compound  symmetry  case  functional  remark  valence band maximum below the vacuum level [eV]
LaCuO3  Ama2  (010) surface, 12.7 Å film  r2SCAN+rVV10  -  4.88
W5S7Se3  -  Te substituting for S (site 3 of 7) in a sheet, 1 in 14  PBEsol  doubtful  5.45